crystal; space group; case; functional; result; expt.
rocksalt TiN; Fm-3m; -; r²SCANh; formation energy -1.96 eV per atom; formation enthalpy -336.6 kJ/mol (NaCl type)
Zr2V2C3; C2/m; interstitial He atom (He_i); r2SCAN; "binding energy of one added He atom -2.42 eV; volume that one added He atom takes up 4.3 Å³; change of the cell's net moment with one He atom added 0.00 μB"; -